{"formula": "dissociation of adsorbed N2 into 2 adsorbed N atoms on Ir(100)", "xc": "optB88-vdW//rev-vdW-DF2", "remark": "not checked against measurements", "reaction energy at infinite separation of the adsorbed species [eV]": 0.44}
{"formula": "reaction Al(Me-amd)Cl2* → Al(Me-amd)Cl* + Cl* on Al-terminated Ni2Al3(10-11)", "case": "Me-amd: N,N'-dimethylacetamidinate", "xc": "optB88-vdW//rev-vdW-DF2", "remark": "this method puts whole depositions too far uphill", "reaction energy at infinite separation of the adsorbed species [eV]": -0.37}
{"formula": "(101)-oriented alpha-cristobalite SiO2 with a silanol number of 4.9 OH/nm2 (all single silanols)", "case": "reaction Mg-O-H* + TiCl4 → Mg-O-TiCl3* + HCl (next cycle's ligand exchange; following O-H* + MgCp2 → O-Mg(C5H5)* + CpH and then O-Mg(C5H5)* + H2O → O-Mg(OH)* + CpH; the grafted Mg is bonded to two O and one OH of the surface), 1.63 nm² supercell", "xc": "RPBE//r²SCAN+rVV10", "remark": "not checked against measurements; the reference surface relaxed to a lower form; the starting fragment isn't quite the equation's", "ΔE from infinitely separated reactants to infinitely separated products [eV]": -0.12, "E(separated products) − E(separated reactants) at the best site found [eV]": -0.22, "ΔE_rxn from separated reactants to products still adsorbed on the surface [eV]": -0.24, "desorption energy E_des of the gaseous product [eV]": 0.12}
{"formula": "Langmuir–Hinshelwood step cyclo[C(CHCHO)CHCHCHCH](a) + O(a) → cyclo[C(CHCO)CHCHCHCH](a) + OH(a) over Rh(100)", "xc": "rev-vdW-DF2", "remark": "not checked against measurements", "reaction energy at infinite separation of the adsorbed species [eV]": -0.06}
{"formula": "Si36O75H6 model of amorphous SiO2 with a 1:6 OH-to-Si ratio", "case": "reaction Si-OH + HBr → Si-Br + H2O of one molecule with one Si-OH bond, one representative site: d(Si–O) = 1.61 Å, ∠Si–O–H = 125°, attacked Si neighbors 4 O, leaving O neighbors 1 H + 1 Si", "xc": "r²SCAN+rVV10", "remark": "this method missed its lab check on reaction energies; the glass is a bond-switching model", "reaction energy ΔE (from the isolated molecule and bare glass, byproduct released as gas, negative if favorable) [eV]": 0.48}
{"formula": "the reaction cyclo[CH(SiI)CHCHCHCH]* → cyclo[CH(Si)CHCHCHCH]* + I* on Si-terminated C49-TiSi2(021) (axes a < c < b)", "xc": "rev-vdW-DF2", "remark": "not checked against measurements", "reaction energy at infinite separation of the adsorbed species [eV]": -0.46}
{"formula": "beta-ZrF4 (100)", "case": "ligand transfer F* + Al(C2H5)3 → C2H5* + AlF(C2H5)2, which hands C2H5 to a top Zr atom (originally bonded to 6 F), 1.54 nm² surface cell", "xc": "ωB97M-V//r²SCAN+rVV10", "remark": "not checked against measurements; the product has a lower form", "ΔE_r from isolated reactants to desorbed products [eV]": 0.63, "desorption energy (E_des) of the gas-phase product [eV]": 2.50}
{"formula": "H-covered Ge(110) surface, apart from the reacting sites", "case": "reaction Si2H5* + H* → SiH2* + SiH4(g) (elimination from an adsorbed fragment; the group's SiH3 leaves with the other site's H) at two bonded surface atoms (Ge-Si2H5 and Ge-H), 1.36 nm² surface cell", "xc": "RPBE//r²SCAN+rVV10", "remark": "not checked against measurements; other bonds change too", "reaction energy to the separated products [eV]": 0.99, "energy of reaction to the adsorbed products (desorption not included) [eV]": 1.09, "E_des of the gaseous product [eV]": -0.10}
{"formula": "CO* → C* + O* reaction on the mixed cobalt/silicon-terminated CoSi(100) carrying 3.4 CO nm⁻²", "case": "surface cell area 1.17 nm²", "xc": "rev-vdW-DF2", "remark": "not checked against measurements; the surface itself rearranges", "reaction energy at infinite separation of the adsorbed species [eV]": 1.41}
{"formula": "reaction Al(CH3CH(CH2)CH3)(acac)* → Al(acac)* + CH3CH(CH2)CH3* on Al/Cu-terminated θ-CuAl2(101)", "case": "acac: acetylacetonate", "xc": "rev-vdW-DF2", "remark": "this method puts whole depositions too far uphill", "reaction energy at infinite separation of the adsorbed species [eV]": 0.71}
{"formula": "Si(100)-(2×1):Cl with one Cl on each dimer atom", "case": "etch step (*Si)SiCl3 + F(g) → *Si• + SiCl3F(g) (F• breaking the last Si-Si back bond; once the site has reacted with 2 Cl2), 1.18 nm² surface cell", "xc": "HSE06-D3(BJ)//r²SCAN+rVV10", "remark": "not checked against measurements; includes the strain of a crowded layer", "ΔE_r from isolated reactants to desorbed products [eV]": -6.03, "reaction energy to the adsorbed products, referenced to the separated reactants, excluding desorption [eV]": -6.42, "desorption energy (E_des) of the gas-phase product [eV]": 0.39}
{"formula": "(2×1) Si0.5Ge0.5(100) with one chlorine atom chemisorbed on each atom of the surface dimers", "case": "etch step (*Si)2(*SiCl)GeCl + H(g) → (*Si)(*SiCl)GeHCl + *Si• (H• breaking the Ge-Si back bond, from the Ge side), Ge centre, initial bonds to Cl/Si/Si/Si of 2.16/2.40/2.41/2.46 Å, 2.41 Å bond ruptured, surface supercell of 1.22 nm²", "xc": "r²SCAN+rVV10", "remark": "not checked against measurements; one random arrangement of the alloy", "energy change on forming the product from the separated reactants [eV]": -0.81}